Computed values

OZn, Pd incorporated on the Zn sublattice (Pd_Zn), M_tot = 3 μ_B at q = +1, M_tot = 2 μ_B at q = 0 by DD-r2SCAN (remark: such values missed their lab check) → vertical emission energy for radiative capture of an electron by the defect in charge state +1 1.00 eV, vertical photoionization energy for electron emission from charge state 0 2.65 eV, vertical emission energy for radiative hole capture at charge state 0 0.69 eV, vertical photoionization energy for hole emission from charge state +1 2.35 eV
monoclinic HfO2 (P21/c), Cu on Hf's site, net spin 1 μB at charge -2 and 0 μB at charge -3 by DD-r2SCAN (remark: such values missed their lab check) → vertical emission energy for radiative capture of an electron by the defect in charge state -2 0.45 eV, vertical photoionization energy for electron emission from charge state -3 2.69 eV
β-N₄Si₃ (P6₃/m, no. 176), H-O pair (Hᵢ–Oᵢ), M_tot = 1 μ_B at q = -2, M_tot = 0 μ_B at q = -3, metastable state at q = -2 by DD-r2SCAN (remark: one charge is never the lowest (negative U); the pair isn't bound at some charges; such values missed their lab check) → vertical emission energy for radiative capture of an electron by the defect in charge state -2 1.77 eV, vertical photoionization energy for electron emission from charge state -3 5.13 eV, vertical emission energy for radiative hole capture at charge state -3 1.82 eV, vertical photoionization energy for hole emission from charge state -2 5.18 eV
GaN, Ga vacancy (V_Ga), M_tot = 1 μ_B at q = -2, M_tot = 0 μ_B at q = -3 by DD-r2SCAN (remark: such values missed their lab check) → vertical emission energy for radiative capture of an electron by the defect in charge state -2 0.51 eV, vertical photoionization energy for electron emission from charge state -3 1.79 eV, vertical emission energy for radiative hole capture at charge state -3 1.90 eV, vertical photoionization energy for hole emission from charge state -2 3.18 eV